{"formula": "orthorhombic NbMnB2", "sg": "Amm2", "case": "spins ferromagnetic", "xc": "PW91", "net spin moment [μ_B/atom]": 0.46}
{"formula": "tetragonal CaCoNiSb2", "sg": "I-4m2", "xc": "DFT (r2SCAN)", "net spin moment [μ_B/atom]": 0.30}
{"formula": "tetragonal CdCoO3", "sg": "P4/mmm", "case": "started as P4/mmm", "xc": "LAK", "net spin moment [μ_B/atom]": 0.50}
{"formula": "RhCo", "sg": "R-3m", "case": "-3% biaxial strain in the (11-20) plane", "xc": "DFT-PBE", "net spin moment [μ_B/atom]": 0.89}
{"formula": "orthorhombic CaVCrO4", "sg": "Imma", "xc": "DFT-PBEsol", "net spin moment [μ_B/atom]": 0.14}
{"formula": "orthorhombic Li2La2Cr3O10", "sg": "Immm", "xc": "PBE+U", "net spin moment [μ_B/atom]": 0.35}
{"formula": "monoclinic CrFeSb8", "sg": "C2/c", "xc": "DFT-PBE", "net spin moment [μ_B/atom]": 0.35}
{"formula": "triclinic Hf3FeNi6", "sg": "P-1", "xc": "DFT-PBE", "net spin moment [μ_B/atom]": 0.06}
{"formula": "Th2FeS5", "sg": "C2/c", "case": "spins ferromagnetic", "xc": "rSCAN", "net spin moment [μ_B/atom]": 0.50}
{"formula": "rhombohedral CdNiO2", "sg": "R-3m", "case": "-1.2% biaxial strain in the (0001) plane", "xc": "DFT-PBE", "net spin moment [μ_B/atom]": 0.00}
{"formula": "monoclinic Mo4GaSe4S4", "sg": "Cm", "case": "-2.25% uniaxial strain along [001]", "xc": "DFT-PBE", "net spin moment [μ_B/atom]": 0.07}
{"formula": "Heusler Rh2MnSi", "xc": "DFT (LDA)", "net spin moment [μ_B/atom]": 1.12}
{"formula": "rhombohedral Li8VO6", "sg": "R-3", "case": "+2.25% biaxial strain in the (0001) plane", "xc": "DFT (r2SCAN)", "net spin moment [μ_B/atom]": 0.07}
{"formula": "FeNiGe", "sg": "P63/mmc", "case": "+2.4% biaxial strain in the (11-20) plane", "xc": "LDA (VWN)", "net spin moment [μ_B/atom]": 0.75}
{"formula": "tetragonal Sb2Sr2ZnFe2O8", "sg": "I4/mmm", "xc": "PBE+D3(BJ)", "net spin moment [μ_B/atom]": 0.38}
{"formula": "cubic Ni2WSb", "sg": "Fm-3m", "xc": "AM05", "net spin moment [μ_B/atom]": 0.00}